DFT results

r2SCAN meta-GGA gives L12 FeCu₃ [Pm-3m, no. 221] (remark: not the ground state; doubtful) a density of states within about 0.4 eV of the Fermi energy of 0.976 states/eV per atom and a spin polarization around the Fermi energy of -71.94 %. DFT (PBE) gives the point defect Zn_Al (next to 6 Al and 8 Ru) in Ru₂Cu₃Al₅ [P4/mmm, no. 123] (1 in 20) a density of states within about 0.4 eV of the Fermi energy of 0.364 states/eV per atom. r2SCAN meta-GGA predicts that the neutral point defect Sc_Ti in ScTiH₄ [R-3m, no. 166] (24-atom cell) has a density of states within about 0.4 eV of the Fermi energy of 0.245 states/eV per atom. SCAN predicts that Ta substituting for V in VCoSb [F-43m] (1 in 8) (remark: doubtful) has a density of states within about 0.4 eV of the Fermi energy of 0.757 states/eV per atom and a spin polarization around the Fermi energy of 92.85 %. DFT-LDA gives HfZr4C2N3 [Cm] a density of states within about 0.4 eV of the Fermi energy of 0.251 states/eV per atom. DFT (PBEsol) gives Al substituting for Ni (4-fold site) in SrHfNi2Bi2 [R3m] (12.5% Al) a density of states within about 0.4 eV of the Fermi energy of 0.360 states/eV per atom. DFT (PBEsol) gives the neutral point defect Va_In (7-fold site) in Pt₃In₇ [Im-3m, no. 229] (40-atom cell) a density of states within about 0.4 eV of the Fermi energy of 0.316 states/eV per atom. PBE+D3(BJ) gives the neutral point defect Va_Ta (8-fold site) in Ta₂Se [P4/nmm, no. 129] (24-atom cell) a density of states within about 0.4 eV of the Fermi energy of 0.482 states/eV per atom. WC gives GdCo₃Ni₂ [Cmmm, no. 65] (remark: not the ground state) a density of states within about 0.4 eV of the Fermi energy of 1.367 states/eV per atom, a spin polarization around the Fermi energy of -57.30 % and a largest local magnetic moment (spin contribution) of 6.821 μ_B. DFT (PBE) gives the neutral point defect Se_S in MoTaS₂Se₂ [P-6m2, no. 187] (24-atom cell) (remark: doubtful) a density of states within about 0.4 eV of the Fermi energy of 0.374 states/eV per atom. DFT (PBE) gives the point defect H_O (site 1 of 4) in HfZrNb₂O₈ [P-4m2, no. 115] (6.25% H) (remark: doubtful: the average over energy may be far from the value at the Fermi level itself, and can even change the other way) a density of states within about 0.4 eV of the Fermi energy of 0.510 states/eV per atom. DFT (PBE) gives orthorhombic cobalt ditelluride [Pnnm, no. 58] (remark: doubtful) a density of states within about 0.4 eV of the Fermi energy of 0.729 states/eV per atom. DFT-LDA gives the neutral point defect Va_Si (site 2 of 6) in Pt₃Ni₅Si₈ [Cm, no. 8] (32-atom cell) a density of states within about 0.4 eV of the Fermi energy of 0.308 states/eV per atom. DFT (PBE) predicts that the point defect Cu_Co in delafossite PdCoO₂ [R-3m, no. 166] (1 in 7) has a density of states within about 0.4 eV of the Fermi energy of 0.444 states/eV per atom, a spin polarization around the Fermi energy of -10.73 %, a M_tot per cell of 1.503 μ_B and a largest local magnetic moment (spin contribution) of 0.662 μ_B. DFT (PBEsol) gives the neutral point defect Va_Sn in Ge₅Sn [P2/m, no. 10] (24-atom cell) a density of states within about 0.4 eV of the Fermi energy of 0.211 states/eV per atom. DFT (PBE) predicts that Hf substituting for Zr in Zr2MoRh3 [R-3m] (under -1.5% of biaxial strain in the (0001) plane ({111} on the underlying cubic axes), 1 in 8) has a density of states within about 0.4 eV of the Fermi energy of 0.907 states/eV per atom. DFT (PBE) gives FeB-type titanium monoboride a density of states within about 0.4 eV of the Fermi energy of 0.545 states/eV per atom. DFT (PBEsol) predicts that the point defect Co_In (6-fold site) in CuIn₅Se₈ [I-4m2, no. 119] (1 in 10) has a density of states within about 0.4 eV of the Fermi energy of 0.248 states/eV per atom. SCAN predicts that CoNi2Si6 [Immm] has a density of states within about 0.4 eV of the Fermi energy of 0.146 states/eV per atom. DFT (PBEsol) predicts that Ti₃Mo₅N₈ [Pmm2, no. 25] has a density of states within about 0.4 eV of the Fermi energy of 0.324 states/eV per atom. DFT (PBE) predicts that L12 Ag₃Au [Pm-3m, no. 221] has a density of states within about 0.4 eV of the Fermi energy of 0.281 states/eV per atom, a Hill-averaged shear modulus GH of 28.30 GPa, a Young's modulus (Voigt–Reuss–Hill average) of 77.78 GPa, an enthalpy of mixing ΔH_mix with respect to pure Fm-3m silver and Fm-3m gold of -45.17 meV atom⁻¹, a Poisson's ratio from the Hill-averaged bulk and shear moduli of 0.374 and a longitudinal wave velocity of the polycrystalline aggregate of 3.402 km s⁻¹. DFT (PBEsol) predicts that Cd substituting for In (site 2 of 2) in Ag3Cu3In2 [Pmm2] (25% Cd) has a density of states within about 0.4 eV of the Fermi energy of 0.297 states/eV per atom. SCAN gives Ga substituting for Al in ZnAl2 [P-3m1] (under -3% of biaxial strain in the (0001) plane ({111} on the underlying cubic axes), 25% Ga) a density of states within about 0.4 eV of the Fermi energy of 0.323 states/eV per atom. DFT (PBE) predicts that the point defect C_N in rocksalt zirconium nitride (1 in 16) has a density of states within about 0.4 eV of the Fermi energy of 0.304 states/eV per atom.